Simulation summary

According to r2SCAN, Mo4PrLaSi4C2 (space group I4/mmm, #139) has a density of states within about 0.4 eV of the Fermi level of 0.481 states/eV per atom and an energy of mixing from LaMo2Si2C and PrMo2Si2C in the P4/mmm structure of 0.141 meV/atom. At the PBEsol level, the (11-20) facet of BaPdCuSi (barium palladium copper silicide) (space group R3m, #160) (6.3 Å film) shows a surface energy of 1.0 J/m². According to r2SCAN+D3(BJ), the (101) surface of LaZnPO (space group P4/nmm) (3.6 Å film) (remark: doubtful: it includes the strain energy of another functional's geometry) has a surface energy of 0.9 J/m². According to r2SCAN, the (001) facet of Au5Ag6Zn intermetallic (space group Immm, #71) (12.0 Å film) has a density of states within about 0.2 eV of the Fermi level of 0.253 states/eV per atom. At the r2SCAN level, the (100) facet of ZrHfCN (space group I-4m2, #119) (6.9 Å film) shows a surface energy of 1.7 J/m². At the r2SCAN+SOC level, the (100) facet of ScHfSn intermetallic (space group P4/nmm, #129) (12.5 Å film) shows a density of states within about 0.2 eV of the Fermi level of 0.878 states/eV per atom. At the r2SCAN+SOC level, a neutral Au-on-Hf antisite in Hf2Au8Zn (space group C2/m) (33-atom cell) shows a density of states within about 0.4 eV of the Fermi level of 0.299 states/eV per atom. At the HSE06+D3 level, SnPt2Se6 (tin platinum selenide) (space group P-31m, #162) shows a theoretical smallest direct gap of 1.422 eV and a hole mass (harmonic mean over directions) of 0.713 m_e.